Simulation summary

PBEsol+D3 run on CsKLiInCl6 (P3m1) (remark: doubtful: it includes the strain energy of another functional's geometry) finished: Cs2LiInCl6–K2LiInCl6 mixing energy (P-3m1 endmembers as reference) = 6.441 meV per atom